At the r2SCAN+rVV10 level, ordered Rb0.5Na0.5YCl4 (space group P2/m) shows a computed electronic band gap of 4.61 eV.
At the r2SCAN+rVV10 level, AuLaTeS (space group Pbcm) shows an electron effective mass m_n* (density of states) of 0.71 m_0, an effective density of states in the conduction band at 300 K of 1.5e+19 cm⁻³, a CB1–CB2 separation of 0.68 eV, an effective mass (holes) of 0.74 m_0, an effective hole mass for density of states calculations of 0.89 m_0 and a valence band effective density of states N_v at 300 K of 2.1e+19 cm⁻³.
According to HSE06, Na2SbB3O8 (space group P2_1/c) has a computed smallest direct gap of 5.85 eV, a computed electronic band gap E_g with SOC included of 5.85 eV and a computed lowest direct bandgap including spin-orbit interaction of 5.85 eV.
According to r²SCAN, Sn4RuBa (space group I4/mcm) has an occupation n_5p per Sn atom of 2.7 and a mean energy of the filled tin 5p states measured from the Fermi level of -2.81 eV.
At the r²SCAN level, CuCeBaS4 (space group P2_1/m) shows a formation enthalpy of -1.68 eV/atom.
According to r²SCAN, TiSrK2O4 (space group Pmn2_1) has an E_hull of 60 meV atom⁻¹, an atomization energy per atom of 5.12 eV/atom and a density of 2.97 g/cm3.
According to r²SCAN, Ga12MnY4 (space group Im-3m) has a total magnetic moment per atom of 0.14 Bohr magnetons per atom.
According to r²SCAN, BiRhMg2 (space group P4/mmm) has a formation enthalpy of -0.31 eV/atom.